When a 4-atom Mn cluster on bare monoclinic HfO2(-111) (lowest heaped or upright form) is calculated with r²SCAN+rVV10 (remark: its magnetic state differs between methods), the shortest Mn-Mn distance in the cluster is 2.49 angstrom, the shortest bond length to surface O is 1.92 angstrom, the Σq_Bader over the cluster atoms is 0.73 e, the total Hirshfeld spin moment of the cluster is 18.0 μB and the cluster/support interaction energy with the isolated cluster kept at its adsorbed geometry (positive for attraction) is 4.86 eV. When a 2-atom Mn cluster on bare cubic TaN(100), distorted (lowest flat-lying form) is calculated with DFT-PBEsol (remark: a soft, vacancy-free slab, unlike the real crystal), the shortest Mn-Mn distance in the cluster is 2.60 angstrom, the shortest bond length to surface N is 1.88 angstrom, the Σq_Bader over the cluster atoms is 0.35 e, the total Hirshfeld spin moment of the cluster is 7.4 μB and the cluster/support interaction energy with the isolated cluster kept at its adsorbed geometry (positive for attraction) is 4.93 eV. We ran DFT-PBEsol on a 5-atom manganese nucleus on clean TiN(111) (Ti-terminated) (energetically best arrangement flat on the substrate) (remark: the slab's magnetism may be an artefact) and found that its shortest Mn-Mn distance in the cluster is 2.28 angstrom, its shortest bond length to surface Ti is 2.40 angstrom, its Σq_Bader over the cluster atoms is -1.99 e, its total Hirshfeld spin moment of the cluster is 13.1 μB and its cluster/support interaction energy with the isolated cluster kept at its adsorbed geometry (positive for attraction) is 12.62 eV. When a 4-atom Mn cluster on W(110) (lowest flat-lying form) is calculated with r²SCAN+rVV10, the shortest Mn-Mn distance in the cluster is 2.77 angstrom, the shortest bond length to surface W is 2.56 angstrom, the Σq_Bader over the cluster atoms is 0.91 e, the total Hirshfeld spin moment of the cluster is 0.0 μB and the cluster/support interaction energy with the isolated cluster kept at its adsorbed geometry (positive for attraction) is 11.60 eV. When Mn_5/ML-WSe2 (ML = monolayer) (energetically best arrangement flat on the substrate) is calculated with r²SCAN+rVV10 (remark: the program warned about an electronic state; its magnetic state differs between methods), the shortest Mn-Mn distance in the cluster is 2.59 angstrom, the shortest bond length to surface Se is 2.58 angstrom, the Σq_Bader over the cluster atoms is 1.46 e, the total Hirshfeld spin moment of the cluster is 4.6 μB and the cluster/support interaction energy with the isolated cluster kept at its adsorbed geometry (positive for attraction) is 2.56 eV. When Mn_3/ML-MoS2 (ML = monolayer) (energetically best arrangement flat on the substrate) is calculated with r²SCAN+rVV10 (remark: its magnetic state differs between methods), the shortest Mn-Mn distance in the cluster is 2.71 angstrom, the shortest bond length to surface S is 2.28 angstrom, the Σq_Bader over the cluster atoms is 1.93 e, the total Hirshfeld spin moment of the cluster is 4.0 μB and the cluster/support interaction energy with the isolated cluster kept at its adsorbed geometry (positive for attraction) is 3.00 eV. We ran r²SCAN+rVV10 on a 6-atom Mn cluster on monolayer WS2 (lowest heaped or upright form) and found that its shortest Mn-Mn distance in the cluster is 2.59 angstrom, its shortest bond length to surface S is 2.26 angstrom, its Σq_Bader over the cluster atoms is 1.69 e, its total Hirshfeld spin moment of the cluster is 3.2 μB and its cluster/support interaction energy with the isolated cluster kept at its adsorbed geometry (positive for attraction) is 3.16 eV. When a 6-atom Mn cluster on bare AlN(10-10) (lowest heaped or upright form) is calculated with r²SCAN+rVV10, the shortest Mn-Mn distance in the cluster is 2.61 angstrom, the shortest bond length to surface N is 1.98 angstrom, the Σq_Bader over the cluster atoms is 1.52 e, the total Hirshfeld spin moment of the cluster is 0.1 μB and the cluster/support interaction energy with the isolated cluster kept at its adsorbed geometry (positive for attraction) is 10.40 eV.